First-principles data

According to DFT (PBEsol), a sheet of GeSSe (+1% biaxial strain in its plane) has a strain energy of 1.389 meV atom⁻¹ and an avg. in-plane σ$_{2D}$ (tension > 0) of 0.972 N/m. At the rev-vdW-DF2 level, rhombohedral SnGeBi$_2$Te$_5$ (space group R3m) (under +1.5% shear between [1$\bar{1}$00] and [0001]) shows a strain energy of 0.208 meV atom⁻¹ and a shear stress of 0.119 GPa.